Calculated properties

Within SevenNet-l3i5 (machine-learned potential), TiCoSn [Pnma, no. 62] is found to have a lowest optical phonon frequency at Γ (imaginary shown as negative) of 62.32 1/cm.

Within GGA-PBEsol, HfZrAg [P4/nmm, no. 129] is found to have a lowest optical phonon frequency at Γ (imaginary shown as negative) of 58.85 1/cm.

Within GGA-PBEsol, Hf2TaNbGe2 [Immm] is found to have a lowest optical phonon frequency at Γ (imaginary shown as negative) of 90.13 1/cm.

Within GGA-PBEsol, TiV2N [P4/nmm, no. 129] is found to have a lowest optical phonon frequency at Γ (imaginary shown as negative) of 118.9 1/cm.

Within GGA-PBEsol, LaFe2Si [R-3m] is found to have a lowest optical phonon frequency at Γ (imaginary shown as negative) of 81.82 1/cm.

Within PET-MAD-S 1.6+D3(BJ) (machine-learned potential), ZrPtSe4 [C2/m] is found to have a lowest optical phonon frequency at Γ (imaginary shown as negative) of 29.05 1/cm.

SrMgGa4 [P6/mmm] was studied in SevenNet-0 (machine-learned potential), where its lowest optical phonon frequency at Γ (imaginary shown as negative) equals 45.06 1/cm.

Within GGA-PBEsol, KLi2LuSb2 [P-3m1, no. 164] is found to have a lowest optical phonon frequency at Γ (imaginary shown as negative) of 76.17 1/cm.

Hf5Fe4Ga [P4/mmm, no. 123] was studied in PET-OMat-S (machine-learned potential), where its lowest optical phonon frequency at Γ (imaginary shown as negative) equals 40.10 1/cm.

V5Pd7 [C2/m] was studied in GGA-PBEsol, where its lowest optical phonon frequency at Γ (imaginary shown as negative) equals 80.10 1/cm.

Ca3Au2AgIn3 [P-62m, no. 189] was studied in GGA-PBEsol, where its lowest optical phonon frequency at Γ (imaginary shown as negative) equals 66.00 1/cm.

Within MACE-MPA-0 (machine-learned potential), CsPdO6I [P312, no. 149] is found to have a lowest optical phonon frequency at Γ (imaginary shown as negative) of 14.14 1/cm.

Zr8Au [I4/mmm, no. 139] was studied in GGA-PBEsol, where its lowest optical phonon frequency at Γ (imaginary shown as negative) equals 44.62 1/cm.

Within MEAM (force field), Co2Al [Cmmm, no. 65] (remark: doubtful: it relaxed to a cell whose proportions differ from the given one's by over 8%) is found to have a lowest optical phonon frequency at Γ (imaginary shown as negative) of 20.11 1/cm.

Within GGA-PBEsol, K2PbSSe [P21/m, no. 11] is found to have a lowest optical phonon frequency at Γ (imaginary shown as negative) of 38.08 1/cm.

Within PET-OMat-S (machine-learned potential), CoNi5 [P4/mmm] is found to have a lowest optical phonon frequency at Γ (imaginary shown as negative) of 108.4 1/cm.